## bixbyite In$_2$O$_3$, substitutional N impurity at the O site next to a substitutional Mo impurity at the In site, charge +2, on the In site with 6 O at 2.13 to 2.23 Å, atom: Mo with 1 N at 1.75 Å and 5 O at 1.90 to 2.35 Å, part of the defect
r²SCAN ΔSCF results
remark: such values missed their lab check, which had only other elements
initial-state contribution to the Mo 3d core-level shift relative to substitutional Mo on the In site in charge state +3: -1.36 eV